At the r²SCAN + harmonic transition-state theory level, a Si dangling bond (backed by two Si and one O) near the interface of HfO2 on Si(001) (0.4 Å into the Si from interface 1, the upper (001) face of Si against HfO2, total charge 0, reaction: Si• + HF → Si-F + H) (remark: one path at one site in one model; the released atom ends up bonded, not free; an end point may not be fully relaxed; more than one step, with one saddle converged; the reactants have a lower arrangement; only H's modes are counted; no tunnelling; not checked against measurements) shows a kinetic isotope effect on the forward rate, hydrogen over deuterium (at 125 °C) of 1.2 and a kinetic isotope effect on the forward rate, hydrogen over deuterium (at 400 °C) of 1.2. According to r²SCAN + harmonic transition-state theory, oxygen vacancy near the a-SiO2/a-InGaZnO4 interface (model 2) (0.5 Å into the amorphous InGaZnO4 from interface 1, total charge +2, reaction: H in the O vacancy + H on a nearby anion → the vacancy + H2) (remark: one path at one site in one model; the reactants have a lower arrangement; only H's modes are counted, with one too many at the saddle; no tunnelling; not checked against measurements) has a kinetic isotope effect on the forward rate, hydrogen over deuterium (at 125 °C) of 2.0 and a kinetic isotope effect on the forward rate, hydrogen over deuterium (at 400 °C) of 1.3. According to r²SCAN + harmonic transition-state theory, oxygen vacancy near the a-HfO2/a-In3GaZn2O8 interface (2.0 Å into the amorphous In3GaZn2O8 from interface 2, total charge +1, reaction: H in the O vacancy → the vacancy + H on a nearby anion) (remark: one path at one site in one model; may include a change elsewhere in the stack; an end point may not be fully relaxed; only H's modes are counted; no tunnelling; not checked against measurements) has a kinetic isotope effect on the forward rate, hydrogen over deuterium (at 125 °C) of 1.8, a kinetic isotope effect on the forward rate, hydrogen over deuterium (at 400 °C) of 1.6, a kinetic isotope effect on the reverse rate, hydrogen over deuterium (at 125 °C) of 5.1 and a kinetic isotope effect on the reverse rate, hydrogen over deuterium (at 400 °C) of 2.7. At the r²SCAN + harmonic transition-state theory level, vacant O site near the junction of Al2O3 with the (001) surface of Ge (0.4 Å into the amorphous Al2O3 from interface 1, the upper (001) face of Ge against Al2O3, total charge 0, reaction: among the atoms of the O vacancy + H2, a step that breaks Ge-H, Ge-H and Al-O and forms Ge-H, Ge-H, Ge-O, O-Al, Al-O and Al-H) (remark: one path at one site in one model; a more direct path may be much lower; only H's modes are counted, with one too many at the saddle; no tunnelling; not checked against measurements) shows a kinetic isotope effect on the forward rate, hydrogen over deuterium (at 125 °C) of 1.8, a kinetic isotope effect on the forward rate, hydrogen over deuterium (at 400 °C) of 1.3, a kinetic isotope effect on the reverse rate, hydrogen over deuterium (at 125 °C) of 1.6 and a kinetic isotope effect on the reverse rate, hydrogen over deuterium (at 400 °C) of 1.2.